cinnabar-type mercury(II) selenide [P3₂21], +0.75% biaxial strain in the (0001) plane by PBE+D3(BJ) → ε_⊥ (normal to the (0001) plane) -0.606 %
Ruddlesden–Popper KLaTiO₄ by revPBE → ΔH_f -2.93 eV per atom
CSi3 [Cmcm] by r²SCAN → mean atomic volume 14.9 Å³/atom
VCuO₄ [Imma], +2% uniaxial strain along [001] by GGA-PBE → calculated energy gap 0.30 eV
Mg₂CdZn₃O₆ [Cm], -1.5% uniaxial strain along [001] by GGA-PBEsol → electron band mass 0.20 mₑ
ordered Ta₁.₅Nb₀.₅O₅ [Amm2], +1.5% uniaxial strain along [100] by GGA-PBEsol → mean atomic volume 17.4 Å³/atom
Mg3ZnO4 [C2/m] by revPBE+D3 (remark: doubtful: it includes the strain energy of another functional's geometry) → ΔH_f -2.33 eV per atom
TaSbO₅ [I4mm], at 5 GPa by GGA-PBEsol → mean atomic volume 17.7 Å³/atom